a free-standing (001) film of 6 cation layers cut from polar orthorhombic (Pca21) ZrO2 (polar axis c, 1×2 cell, with 2 × (OH⁻ added on the positive face and H⁺ added on the negative face), doped with 1 Al for Zr and 1 interstitial H per 53 Å² cell, dopants in the middle layers) was studied in r2SCAN+rVV10 (remark: not checked against measurements; sensitive to the arrangement of H; its sign can depend on which middle layer the dopants took), where its change in vacuum-level discontinuity on dopant incorporation (surface with positive polarization charge minus surface with negative polarization charge) equals 0.14 eV.
a freestanding Hf0.5Zr0.5O2 membrane with (001) faces and 6 cation layers, derived from the polar oIII polymorph (Pca2_1) (polar axis c, Hf and Zr in alternate planes, 1×2 cell, with 2 × (OH⁻ added on the positive face and H⁺ added on the negative face), doped with 1 Sr for Hf and 1 O vacancy per 53 Å² cell, dopants in the outermost cation layer at the polarization's positive face) was studied in r2SCAN+rVV10 (remark: not checked against measurements; includes a lasting rearrangement of the host; sensitive to the arrangement of H), where its change in vacuum-level discontinuity on dopant incorporation (surface with positive polarization charge minus surface with negative polarization charge) equals 0.56 eV.
Within r2SCAN on r2SCAN+rVV10 geometries, a free-standing (001) film of 6 cation layers cut from polar orthorhombic (Pca21) HfO2 (polar axis c, 1×2 cell, with 2 × (OH⁻ added on the positive face and H⁺ added on the negative face), doped with 1 La for Hf and 1 interstitial H per 52 Å² cell, dopants in the middle layers) (remark: not checked against measurements; sensitive to the arrangement of H; its sign can depend on which middle layer the dopants took) is found to have a change in vacuum-level discontinuity on dopant incorporation (surface with positive polarization charge minus surface with negative polarization charge) of -1.16 eV.